DFT results

Crystal	Space group	Case	Functional	Remark	Result
HgHfF6	R-3	-	DFT-PBEsol	-	mean electron effective mass 0.72 electron masses
Cd3HgZn2Te6	Cm	-	Stillinger-Weber (force field)	-	lowest optical phonon at the zone centre (negative if imaginary) 44.02 cm⁻¹
BaHBr2	P2/m	-	DFT (r2SCAN)	-	mean electronic relative permittivity 3.140; long-wavelength refractive index (mean over directions) 1.772
Rb2TiCl6	P-3m1	-	GW (G₀W₀@HSE06)	-	theoretical smallest direct gap 5.043 eV
β-ZrSi	-	-	hybrid DFT (HSE06)	-	density of states within about 0.2 eV of the Fermi level 0.209 states/eV per atom
FeCo2Ga4	I4/mmm	-	DFT (r2SCAN)	doubtful	formation energy -0.13 eV per atom
Fe5Ge	P-3m1	-	PET-OMat-S (machine-learned potential)	-	volume 11.7 Å³ per atom
ZrTiBSe	R3m	-	PET-OMat-S (machine-learned potential)	-	lowest optical phonon at the zone centre (negative if imaginary) 176.3 cm⁻¹
KZn4P2As	P4/mmm	at the lattice parameters of RbZn4P2As	DFT (r2SCAN)	-	theoretical smallest direct gap 0.632 eV
Nb3Sb	Pm-3n	at 2 GPa	DFT (LDA)	-	density of states within about 0.2 eV of the Fermi level 0.569 states/eV per atom
Ta5NbC6	P-62m	-	rSCAN	-	density of states within about 0.4 eV of the Fermi level 0.510 states/eV per atom
ZrSi2C3	Imm2	-	BEEF-vdW	-	formation energy -0.09 eV per atom
ZrFe4Pd	F-43m	-	hybrid DFT (HSE06)	-	theoretical band gap 0.00 eV
SrZn2Ge2	C2/m	-	SCAN	doubtful: it includes the strain energy of another functional's geometry	formation energy -0.41 eV per atom
In2Al5P4As3	R3m	-	AM05	doubtful: it includes the strain energy of another functional's geometry	formation energy -0.36 eV per atom
Pt2CuAg5	I4/mmm	-	DFT (LDA)	doubtful: it includes the strain energy of another functional's geometry	energy of mixing from PtCu3 and PtAg3 in the Pm-3m structure 43.15 meV/atom
In2Ga2PSb3	R3m	-	GAM	-	density of states within about 0.2 eV of the Fermi level 0.040 states/eV per atom
MgZn2O3	I4/mmm	-	r²SCAN-L	-	volume 9.7 Å³ per atom
hafnon (HfSiO4)	-	-	DFT-PBEsol	-	elastic constant C44 112.2 GPa; Poisson's ratio (Hill average) 0.296; longitudinal speed of sound in a polycrystal 7.394 km/s; transverse speed of sound in a polycrystal 3.982 km/s; elastic Debye temperature 600.7 K
CoIrSb2Te2	P2_1	-	DFT-PBEsol	-	bulk modulus 123 GPa
Ga6Se5S	P3m1	-	HSE06+D3(BJ)	-	theoretical band gap 1.76 eV
NiRh3Si8	Pm-3m	-	DFT (LDA)	-	density of states within about 0.4 eV of the Fermi level 0.237 states/eV per atom
In4GaAsSb4	Imm2	(001) in-plane biaxial strain of -2.4%	DFT (LDA)	-	energy relative to the unstrained cell 8.399 meV/atom; mean in-plane stress, positive in tension -1.843 GPa
Ca2AlSi3	Imm2	-	DFT-PBEsol	-	volume 20.6 Å³ per atom